Calculated properties

formula, symmetry, system, functional, strong-absorption onset (α = 10 μm⁻¹) [eV], reflectivity at 589 nm [%], index of refraction n for 589 nm light, extinction coefficient κ (λ = 589 nm), index of refraction n for 193 nm light, extinction coefficient κ (λ = 193 nm), experiment
SrO, P6_3/mmc, ε_biax = +2% in the (11-20) plane, DFT-r2SCAN, 4.161, 10.74, 1.975, 0.000, 1.735, 0.784, "unstrained SrO (Fm-3m): refractive index = 1.87 (at 589.3 nm, 293 K)"